DFT results

monoclinic HfO$_2$, pair made of a substitutional titanium impurity at the hafnium site and an oxygen vacancy, charge 0, spin 1, on the O site with 3 Hf at a mean 2.08 Å, about C1 symmetry, nucleus: Hf with 6 O at 2.03 to 2.16 Å, 4.08 Å from the atom with the most spin by DD-PBE0 on HSE06 geometries (remark: hardly checked against measurements for such a metal; the isotropic part lacks core polarization) => A$_{iso}$(¹⁷⁷Hf) 40.0 MHz, axial part (A∥ − A$_{iso}$)/2 of the ¹⁷⁷Hf hyperfine tensor 3.55 MHz